DFT results

Calculations on Ni substituting for Pt in Zr4PtAg (P4/mmm) (1 in 4) with DFT (PBEsol) yield a substitution energy of 1.29 eV.
With r2SCAN meta-GGA, we obtain for an O substitutional on P (9-fold site) in CaRu6P4 (P-6m2, hexagonal) (substitution level 1/12) a substitution energy of 4.21 eV.
With MACE-MPA-0 (machine-learned potential), we obtain for a Na substitutional on Nb in wolframite-type ScNbO4 (P2/c, monoclinic) (substitution level 1/4) a substitution energy of 11.60 eV.
Calculations on Ge substituting for N (site 1 of 2) in AgC4N3 (Ima2) (1 in 12) with r²SCAN+D3(BJ)-ATM yield a substitution energy of 2.95 eV.
Calculations on a Cd substitutional on In (site 1 of 2) in YScInN3 (C2, monoclinic) (substitution level 1/6) with DFT-LDA (remark: doubtful: it includes the strain energy of another functional's geometry) yield a substitution energy of 1.62 eV.
With HSE06 hybrid DFT, we obtain for a Ge substitutional on As in K2NaInAs2 (C2/c, monoclinic) (substitution level 1/8) a substitution energy of 1.78 eV.
With vdW-DF, we obtain for a Lu substitutional on Ti in tetragonal SrTiO3 (substitution level 1/8) (remark: doubtful: it includes the strain energy of another functional's geometry) a substitution energy of 2.28 eV.
Calculations on a Li substitutional on Al in MoSi2-type Au2Al (substitution level 1/9) with HSE06 hybrid DFT yield a substitution energy of -0.53 eV.
Calculations on a Ge substitutional on As (site 3 of 3) in Ga8P5As3 (P1, triclinic) (substitution level 1/6) with HSE06 hybrid DFT (remark: doubtful: it includes the strain energy of another functional's geometry) yield a substitution energy of 1.75 eV.
Calculations on Se substituting for As in chalcopyrite ZnSnAs2 (I-42d) (1 in 16) with r2SCAN meta-GGA yield a substitution energy of 0.20 eV.
Calculations on an O substitutional on N (5-fold site) in K2BC3N3 (Fdd2, orthorhombic) (substitution level 1/12) with HSE06 hybrid DFT yield a substitution energy of -0.67 eV.
With HSE06 hybrid DFT, we obtain for a Sc substitutional on Hf in HfZrCr4 (F-43m, cubic) (substitution level 1/4) a substitution energy of 0.79 eV.
With r²SCAN+D3(BJ)-ATM, we obtain for a Ge substitutional on Ga (site 1 of 8) in Ga8P2As3Sb3 (Pm, monoclinic) (substitution level 1/16) (remark: doubtful) a substitution energy of 1.40 eV.
Calculations on a Hg substitutional on In in Pd7In (Fm-3m, cubic) (substitution level 1/4) with r²SCAN+SOC yield a substitution energy of 1.28 eV.
Calculations on an Al substitutional on Ge (site 1 of 2) in Ni2Ge (P-62m, hexagonal) (substitution level 1/9) with PET-OMat-S (machine-learned potential) yield a substitution energy of -0.33 eV.
With r2SCAN meta-GGA, we obtain for In substituting for Sb (site 1 of 2) in Y6Bi2Sb3Te (P-1) (1 in 9) a substitution energy of 2.18 eV.